Nb3V3Sn2 [R32], +1.6% biaxial strain in the (0001) plane by DFT (PBE) -> theoretical energy gap 0.0 eV
ordered Ga0.25Al0.75P0.5As0.5 [Pm], +2% biaxial strain in the (001) plane by DFT (PBE) -> volume 23 Å³/atom
Pd6GeSi2 [P-6], +3% biaxial strain in the (0001) plane by DFT (PBE) -> strain component in the direction normal to (0001) -5.066 %
In2CS [P3m1] by DFT (PBE) (remark: without LO-TO splitting) -> ω_max(Γ) 513 cm^-1